First-principles data

HSE06 on r2SCAN geometries run on amorphous ternary oxide containing indium and zinc in a mole ratio of 1 to 5, Zn atom (bonded to 4 O; 3.39 Å from the defect) at interstitial H (charge +1; as a hydroxyl; nearest metals Zn at 2.5 Å, Zn at 2.5 Å, Zn at 2.6 Å, Zn at 2.7 Å and Zn at 2.8 Å) (remark: such values missed their lab check; a learned potential made the glass; includes a lasting rearrangement of the glass) finished: ⁶⁷Zn NMR quadrupolar coupling parameter C_Q = -16.7 MHz
LAK on r2SCAN geometries run on amorphous multicomponent oxide with In, Ga and Zn cations in a mole ratio of 2:2:1, O atom (bonded to 2 In and 1 Ga at 1.82 to 2.15 Å), defect-free, quenched sample 7 (remark: such values missed their lab check; a learned potential made the glass; the sign means little, as η is near 1) finished: C_Q(¹⁷O) = 3.81 MHz
ωB97X-D3(BJ) run on gaseous WF2(OH)⁻, triplet, anion of: difluoro(hydroxo)tungsten finished: zero-point energy EZP = 0.445 eV, ω_min (harmonic) = 123 cm⁻¹, harmonic wavenumber of the highest-frequency mode = 3682 cm⁻¹
RPBE//rev-vdW-DF2 run on W(CH₃)₃* on W(110) (remark: the same calculation in rev-vdW-DF2 missed its lab check) finished: formation energy relative to W(s), CH₄(g) and H₂(g) = 2.66 eV
harmonic transition-state theory on rev-vdW-DF2 run on Ru–F bond scission of RuF* to Ru* + F* over the Al termination of RuAl(100) (remark: this method missed its lab check on barriers; an earlier saddle may be higher) finished: log10 k_fwd (s⁻¹) at 200 °C = 12.4, log10 k_fwd (s⁻¹) at 300 °C = 12.4, log10 k_fwd (s⁻¹) at 400 °C = 12.4, log10 of the reverse rate constant in s⁻¹ at 300 °C, per site at unit coverages = 5.8
LAK on r2SCAN geometries run on amorphous multicomponent oxide with In, Ga and Zn cations in a mole ratio of 5:1:3, O atom (bonded to 3 In and 1 Zn; 2.96 Å from the defect) at interstitial H (charge -1; as a hydroxyl; nearest metals Zn at 2.4 Å, In at 2.5 Å, In at 2.6 Å, In at 2.9 Å and In at 3.1 Å) (remark: such values missed their lab check; a learned potential made the glass; it may ionize in a larger cell; metals trap two of the electrons, and in HSE06 such forms are almost never as stable as charge +1; includes a lasting rearrangement of the glass) finished: C_Q(¹⁷O) = -1.48 MHz
HSE06 on r2SCAN geometries run on underdense amorphous InGaZnO₄ of density 5.24 g/cm³, O atom (bonded to 1 Ga and 3 Zn; 3.74 Å from the defect) at an O vacancy (charge +2; the missing O was bonded to 1 In, 1 Ga and 1 Zn; nearest metals In at 1.8 Å, Zn at 2.1 Å, Ga at 2.5 Å, Zn at 2.8 Å and Zn at 3.1 Å) (remark: such values missed their lab check; a learned potential made the glass; includes a lasting rearrangement of the glass) finished: C_Q(¹⁷O) = 1.75 MHz
r2SCAN meta-GGA run on oxygen vacancy in amorphous Ga–Zn–O (Ga:Zn = 1:5), 150-atom sample no. 1, Fermi level at the conduction band minimum, against ½O2 (remark: a learned potential made the glass; not checked against measurements) finished: formation energy at the most stable site in charge state 0 = 3.03 eV
r2SCAN meta-GGA run on Cu substituting for Ni at the Σ3 (112)[1-10] symmetric tilt grain boundary in CsCl-type NiAl, 4.98 solute atoms per nm² finished: shortest Cu–Al interatomic distance = 2.45 angstrom, shortest Cu–Ni interatomic distance = 2.49 angstrom, normal expansion relative to the clean grain boundary = 0.05 angstrom
HSE06 hybrid DFT run on a-Al₂O₃/a-InGaZn₄O₇ stack, O atom (bonded to 3 Al at 1.79 to 1.87 Å; 2.1 Å from the defect's centre; 2.0 Å into the amorphous Al2O3 from the interface) at an O vacancy with added 2 H (charge +2; 1.2 Å into the amorphous Al2O3 from the interface) in a stack (remark: one small model of the interface; includes a wider rearrangement of the stack) finished: net charge on O from ground-state IAO population analysis = -0.91 e
transition-state theory with Eckart tunneling on PBE0-D3(BJ)//ωB97X-D3(BJ) run on reaction of HfCl₄ with CH₃OH to form Hf(CH₃O)Cl₃ and HCl in the gas phase (remark: the same calculation in ωB97M-V missed its lab check on rates) finished: log10 of the high-pressure-limit rate constant (cm³ molecule⁻¹ s⁻¹) at 100 °C = -13.7, log10 of the high-pressure-limit rate constant (cm³ molecule⁻¹ s⁻¹) at 200 °C = -13.7, log10 of the high-pressure-limit rate constant (cm³ molecule⁻¹ s⁻¹) at 300 °C = -13.7, log10 of the high-pressure-limit rate constant (cm³ molecule⁻¹ s⁻¹) at 400 °C = -13.6
ωB97M-V/SMD//B3LYP-D4 with 12 explicit outer waters run on reaction [Au(NH₃)(H₂O)₃]³⁺ + NH₃ ⇌ [Au(NH₃)₂(H₂O)₂]³⁺ + H₂O in aqueous solution (remark: this method missed its lab check; the method's mean absolute error on like measurements is 1.8 log units; a structure keeps a stray imaginary mode) finished: log10 K_assoc at T = 25 °C = 12.6, ΔrG° at 25 °C = -72.0 kJ/mol
PBEsol on HSE06 geometries run on 3C-SiC, F_C center, 3C polytype, charge +2, spin 1/2, about C3v symmetry, nucleus: C with 4 Si at 1.87 to 1.89 Å, 3.57 Å from the atom with the most spin, mean of 3 alike (remark: probably depends on the cell's size) finished: A_iso(¹³C) = 12.6 MHz, dipolar ¹³C hyperfine coupling constant T (A∥ = a_iso + 2T) = 0.06 MHz, N↑ − N↓ in the atom's Voronoi cell = 0.002 electrons
GGA-PBEsol run on polar orthorhombic (Pca21) HfO2 with In on 6.25% of the cation sites and Ta on 6.25% of the cation sites, stress-free, one quasi-random Hf28In2Ta2O64 cell, single domain, axis 1 the long one and 3 along the polarization as counted from fluorite (remark: not checked against measurements) finished: elastic modulus C11 = 370 GPa, elastic modulus C22 = 390 GPa, elastic modulus C33 = 380 GPa, elastic modulus C23 = 131 GPa, elastic modulus C13 = 111 GPa, elastic modulus C12 = 147 GPa
a collision-limit estimate on ωB97M-V//PBE0-D3(BJ) run on gas-phase reaction Si(NMe2)4 → Si(NMe2)3 + NMe2 (remark: not checked against measurements) finished: log₁₀ of the upper-bound high-pressure-limit rate coefficient in s⁻¹ at 200 °C = -25.0, log₁₀ of the upper-bound high-pressure-limit rate coefficient in s⁻¹ at 300 °C = -16.9, log₁₀ of the upper-bound high-pressure-limit rate coefficient in s⁻¹ at 400 °C = -11.3
r2SCAN+rVV10 run on NH2 adsorbed on bare Ru(0001), coverage 0.99 per nm², intact finished: adsorbate net charge from Bader analysis = -0.36 e, adsorbate-induced work function change = -0.45 eV, adsorbate spin magnetic moment from Hirshfeld partitioning (absolute value) = 0.00 μB